First-principles data

Compound & Symmetry & Case & Theory & Remark & Result \\
\hline
Ni2Ga3 & P-3m1 & - & r2SCAN & - & highest phonon frequency 286 cm-1; mean phonon frequency 177 cm-1; Debye temperature of the mean phonon frequency 339 K; widest phonon gap 0 cm-1; zero point energy 32.8 meV/atom; isochoric specific heat at 298 K 0.357 J/(g K) \\
CuGeIrS4 & Imma & holes & r2SCAN+SOC & The undoped crystal's own electrons and holes change the coefficient by 10 μV/K or more up to 10¹⁹ per cm³ at 900 K, and the second set's often at heavier doping and lower temperature too. Those values, of which some even have their sign reversed, hang on the gap, and on giving electrons and holes the same relaxation time. r2SCAN usually makes a gap too narrow. HSE06 gives these bands a gap of 1.37 eV & Seebeck coefficient at 300 K (doping 1e+18 per cm³) 557 μV/K; Seebeck coefficient at 300 K (doping 1e+19 per cm³) 361 μV/K; Seebeck coefficient at 300 K (doping 1e+20 per cm³) 182 μV/K; Seebeck coefficient at 300 K (doping 1e+21 per cm³) 75 μV/K \\
La$_4$N$_2$S$_2$Se & C2/m & - & r2SCAN and r2SCAN+rVV10 & - & highest polar longitudinal frequency 593 cm-1 \\
CuNbO3F & P-1 & at 600 K & r2SCAN & - & median speed (heat carriers along the best direction) 2.5 km/s; median lifetime (heat carriers along the best direction) 3.5 ps \\